Relaxed structures from a DFT study of CF adsorbed on Ru(0001) precovered with 3.9 CN per nm²

They can include metastable forms and reference structures, such as a clean host or a free molecule. Learned potentials proposed many of the starting structures, and made any amorphous part.

A slab (C5FN4Ru64), relaxed in rev-vdW-DF2 with the first 32 atoms held:
74
Lattice="10.8425 0 0 -5.4212 9.3898 0 0 0 22.5" pbc="T T F"
Ru 0 1.565 6
Ru 2.711 1.565 6
Ru 5.421 1.565 6
Ru 8.132 1.565 6
Ru -1.355 3.912 6
Ru 1.355 3.912 6
Ru 4.066 3.912 6
Ru 6.777 3.912 6
Ru -2.711 6.26 6
Ru 0 6.26 6
Ru 2.711 6.26 6
Ru 5.421 6.26 6
Ru -4.066 8.607 6
Ru -1.355 8.607 6
Ru 1.355 8.607 6
Ru 4.066 8.607 6
Ru 1.355 0.783 8.138
Ru 4.066 0.783 8.138
Ru 6.777 0.783 8.138
Ru 9.487 0.783 8.138
Ru 0 3.13 8.138
Ru 2.711 3.13 8.138
Ru 5.421 3.13 8.138
Ru 8.132 3.13 8.138
Ru -1.355 5.477 8.138
Ru 1.355 5.477 8.138
Ru 4.066 5.477 8.138
Ru 6.777 5.477 8.138
Ru -2.711 7.825 8.138
Ru 0 7.825 8.138
Ru 2.711 7.825 8.138
Ru 5.421 7.825 8.138
Ru 0.009 1.563 10.222
Ru 5.419 1.566 10.228
Ru 2.717 6.253 10.222
Ru 8.137 1.549 10.278
Ru 2.721 1.566 10.271
Ru -1.347 3.909 10.275
Ru 1.36 3.91 10.269
Ru 4.07 3.903 10.271
Ru 6.772 3.905 10.253
Ru -2.713 6.261 10.27
Ru 0.007 6.254 10.275
Ru 5.423 6.267 10.275
Ru -4.071 8.602 10.275
Ru -1.351 8.615 10.253
Ru 1.372 8.611 10.278
Ru 4.064 8.608 10.29
Ru 1.366 0.78 12.329
Ru 0.02 3.141 12.328
Ru 2.732 3.117 12.338
Ru 8.147 3.168 12.34
Ru -1.333 5.465 12.313
Ru 1.356 5.454 12.328
Ru 4.074 5.47 12.329
Ru -0.026 7.793 12.34
Ru 5.486 7.787 12.329
Ru 4.085 0.811 12.367
Ru 6.813 0.762 12.378
Ru 5.406 3.099 12.367
Ru 6.786 5.495 12.354
Ru -2.722 7.808 12.354
Ru 9.461 0.772 12.525
Ru 2.707 7.853 12.525
C 8.057 0.043 13.785
C -0.073 1.516 13.805
C 6.567 3.793 13.806
C 2.716 6.348 13.805
C -1.357 8.848 13.806
N 0.902 2.136 14.246
N 7.568 4.379 14.239
N 2.668 5.193 14.246
N -1.363 7.689 14.239
F 7.998 0.077 15.105

A slab (C5FN4Ru64), relaxed in rev-vdW-DF2 with the first 32 atoms held:
74
Lattice="10.8425 0 0 -5.4212 9.3898 0 0 0 22.5" pbc="T T F"
Ru 0 1.565 6
Ru 2.711 1.565 6
Ru 5.421 1.565 6
Ru 8.132 1.565 6
Ru -1.355 3.912 6
Ru 1.355 3.912 6
Ru 4.066 3.912 6
Ru 6.777 3.912 6
Ru -2.711 6.26 6
Ru 0 6.26 6
Ru 2.711 6.26 6
Ru 5.421 6.26 6
Ru -4.066 8.607 6
Ru -1.355 8.607 6
Ru 1.355 8.607 6
Ru 4.066 8.607 6
Ru 1.355 0.783 8.138
Ru 4.066 0.783 8.138
Ru 6.777 0.783 8.138
Ru 9.487 0.783 8.138
Ru 0 3.13 8.138
Ru 2.711 3.13 8.138
Ru 5.421 3.13 8.138
Ru 8.132 3.13 8.138
Ru -1.355 5.477 8.138
Ru 1.355 5.477 8.138
Ru 4.066 5.477 8.138
Ru 6.777 5.477 8.138
Ru -2.711 7.825 8.138
Ru 0 7.825 8.138
Ru 2.711 7.825 8.138
Ru 5.421 7.825 8.138
Ru 1.366 3.92 10.229
Ru 6.775 3.914 10.229
Ru 4.069 8.594 10.22
Ru -0.007 1.569 10.297
Ru 2.715 1.564 10.266
Ru 5.427 1.574 10.255
Ru 8.147 1.571 10.287
Ru -1.342 3.901 10.274
Ru 4.074 3.918 10.278
Ru 5.432 6.25 10.268
Ru -2.709 6.259 10.253
Ru 0.005 6.26 10.278
Ru 2.715 6.257 10.269
Ru -4.066 8.618 10.271
Ru -1.351 8.609 10.261
Ru 1.368 8.601 10.265
Ru 4.06 0.747 12.348
Ru 6.744 0.744 12.34
Ru 1.415 0.75 12.321
Ru 2.697 3.104 12.332
Ru 6.798 5.429 12.345
Ru 4.098 5.474 12.332
Ru 0.034 7.811 12.314
Ru 2.692 7.785 12.334
Ru 5.432 7.798 12.325
Ru 8.178 3.11 12.379
Ru 5.426 3.154 12.367
Ru -1.369 5.49 12.35
Ru 1.349 5.507 12.362
Ru -2.719 7.857 12.362
Ru 9.479 0.777 12.532
Ru 0 3.077 12.511
C 5.412 1.808 13.807
C 9.42 2.355 13.769
C 1.445 4.215 13.831
C -2.719 6.537 13.823
C 4.073 8.649 13.797
N 5.39 0.645 14.235
N 4.056 7.478 14.21
N 1.49 3.047 14.251
N -2.761 5.395 14.286
F 9.383 2.42 15.083

A slab (C5FN4Ru64), relaxed in rev-vdW-DF2 with the first 32 atoms held:
74
Lattice="10.8425 0 0 -5.4212 9.3898 0 0 0 22.5" pbc="T T F"
Ru 0 1.565 6
Ru 2.711 1.565 6
Ru 5.421 1.565 6
Ru 8.132 1.565 6
Ru -1.355 3.912 6
Ru 1.355 3.912 6
Ru 4.066 3.912 6
Ru 6.777 3.912 6
Ru -2.711 6.26 6
Ru 0 6.26 6
Ru 2.711 6.26 6
Ru 5.421 6.26 6
Ru -4.066 8.607 6
Ru -1.355 8.607 6
Ru 1.355 8.607 6
Ru 4.066 8.607 6
Ru 1.355 0.783 8.138
Ru 4.066 0.783 8.138
Ru 6.777 0.783 8.138
Ru 9.487 0.783 8.138
Ru 0 3.13 8.138
Ru 2.711 3.13 8.138
Ru 5.421 3.13 8.138
Ru 8.132 3.13 8.138
Ru -1.355 5.477 8.138
Ru 1.355 5.477 8.138
Ru 4.066 5.477 8.138
Ru 6.777 5.477 8.138
Ru -2.711 7.825 8.138
Ru 0 7.825 8.138
Ru 2.711 7.825 8.138
Ru 5.421 7.825 8.138
Ru -2.726 6.272 10.242
Ru -1.353 8.584 10.238
Ru 0.004 1.56 10.274
Ru 2.717 1.552 10.268
Ru 5.433 1.55 10.272
Ru 8.132 1.572 10.255
Ru -1.356 3.918 10.268
Ru 1.361 3.913 10.269
Ru 4.06 3.918 10.262
Ru 6.79 3.927 10.271
Ru 0.012 6.262 10.288
Ru 2.72 6.265 10.285
Ru 5.411 6.253 10.272
Ru -4.039 8.623 10.253
Ru 1.353 8.593 10.265
Ru 4.064 8.606 10.267
Ru 9.467 0.764 12.34
Ru 0.052 3.138 12.339
Ru 2.745 3.114 12.341
Ru 5.397 3.187 12.336
Ru 6.777 5.475 12.319
Ru 5.45 7.81 12.329
Ru -0.032 7.865 12.32
Ru 6.803 0.723 12.356
Ru 1.353 0.806 12.37
Ru 4.104 0.758 12.358
Ru 8.121 3.157 12.37
Ru -1.368 5.5 12.356
Ru 4.124 5.46 12.397
Ru -2.695 7.8 12.354
Ru 2.71 7.863 12.387
Ru 1.343 5.436 12.475
C 2.766 6.301 13.621
C 8.123 1.821 13.82
C 4.117 2.051 13.849
C -4.077 8.848 13.81
C -0.333 4.811 13.872
N -4.046 7.684 14.231
N 8.144 0.669 14.268
N 4.08 3.193 14.296
N 0.614 4.151 14.302
F 2.797 6.307 14.947

A slab (C5FN4Ru64), relaxed in rev-vdW-DF2 with the first 32 atoms held:
74
Lattice="10.8425 0 0 -5.4212 9.3898 0 0 0 22.5" pbc="T T F"
Ru 0 1.565 6
Ru 2.711 1.565 6
Ru 5.421 1.565 6
Ru 8.132 1.565 6
Ru -1.355 3.912 6
Ru 1.355 3.912 6
Ru 4.066 3.912 6
Ru 6.777 3.912 6
Ru -2.711 6.26 6
Ru 0 6.26 6
Ru 2.711 6.26 6
Ru 5.421 6.26 6
Ru -4.066 8.607 6
Ru -1.355 8.607 6
Ru 1.355 8.607 6
Ru 4.066 8.607 6
Ru 1.355 0.783 8.138
Ru 4.066 0.783 8.138
Ru 6.777 0.783 8.138
Ru 9.487 0.783 8.138
Ru 0 3.13 8.138
Ru 2.711 3.13 8.138
Ru 5.421 3.13 8.138
Ru 8.132 3.13 8.138
Ru -1.355 5.477 8.138
Ru 1.355 5.477 8.138
Ru 4.066 5.477 8.138
Ru 6.777 5.477 8.138
Ru -2.711 7.825 8.138
Ru 0 7.825 8.138
Ru 2.711 7.825 8.138
Ru 5.421 7.825 8.138
Ru 5.431 1.57 10.25
Ru 1.36 3.911 10.246
Ru 0.004 1.556 10.263
Ru 2.721 1.557 10.257
Ru 8.131 1.577 10.28
Ru -1.348 3.898 10.258
Ru 4.074 3.923 10.274
Ru 6.778 3.908 10.27
Ru -2.714 6.262 10.251
Ru 0.01 6.272 10.27
Ru 2.717 6.26 10.261
Ru 5.439 6.269 10.29
Ru -4.057 8.621 10.278
Ru -1.366 8.602 10.282
Ru 1.361 8.603 10.262
Ru 4.072 8.612 10.26
Ru 4.099 0.76 12.345
Ru 6.758 0.764 12.339
Ru 0.008 3.084 12.343
Ru 2.697 3.105 12.337
Ru 8.164 3.13 12.325
Ru -1.331 5.449 12.315
Ru 4.104 5.467 12.32
Ru 0.031 7.811 12.321
Ru 2.693 7.779 12.342
Ru 1.377 0.81 12.383
Ru 9.461 0.829 12.375
Ru 5.412 3.158 12.371
Ru 6.771 5.406 12.358
Ru 1.356 5.499 12.364
Ru -2.68 7.804 12.495
Ru 5.367 7.799 12.475
C -4.046 8.668 13.657
C 5.431 1.824 13.824
C 1.359 4.156 13.81
C -2.586 6.322 13.8
C 3.895 8.895 13.822
N 5.403 0.66 14.242
N 1.329 2.996 14.242
N -2.756 5.179 14.243
N 3.904 7.729 14.254
F -4.104 8.726 14.981
